Calculated properties

When the Hf self-interstitial in monoclinic HfO2 (charge -1, spin 1/2, about C1 symmetry, nucleus: Hf with 7 O at 2.03 to 2.27 Å, 5.09 Å from the atom with the most spin) is calculated with HSE06 (remark: hardly checked against measurements for such a metal; the orbital term is left out, and may be large; the isotropic part lacks core polarization), the principal component of A(¹⁷⁷Hf) with the smallest absolute value is 10.4 MHz, the hafnium-177 hyperfine interaction tensor eigenvalue with the middle absolute value is 11.2 MHz and the ¹⁷⁷Hf HFC principal value A_ii (greatest in magnitude) is 11.6 MHz.

When a Cu atom occupying a Hf lattice site in HfZrO4 (hafnium zirconium oxide) (Pc) (polar orthorhombic phase, Hf and Zr in alternate (001) planes, charge +1, spin 2, about C1 symmetry, nucleus: Hf with 7 O at 2.09 to 2.21 Å, 3.82 Å from the atom with the most spin) is calculated with HSE06 (remark: hardly checked against measurements for such a metal; this charge is never the stable one; a lower, rearranged state exists; the isotropic part lacks core polarization), the principal component of A(¹⁷⁷Hf) with the smallest absolute value is -4.93 MHz, the hafnium-177 hyperfine interaction tensor eigenvalue with the middle absolute value is -5.17 MHz and the ¹⁷⁷Hf HFC principal value A_ii (greatest in magnitude) is -5.37 MHz.